DFT results

DFT-PBE run on ScGa₂Al₃N₆ (P3m1) finished: electron effective mass = 0.26 m0
r2SCAN+rVV10 run on AlB₃N₂P₂ (P3m1) finished: electron effective mass = 0.34 m0
DFT-PBEsol run on Na₂TaNbO₆ (Fm-3m), +2% [110] uniaxial strain, lateral dimensions fixed (remark: doubtful) finished: electron effective mass = 0.40 m0
DFT (LDA) run on GaAl₂P₃ (I-4m2), under biaxial strain of +2% in the (100) plane (remark: doubtful) finished: electron effective mass = 0.34 m0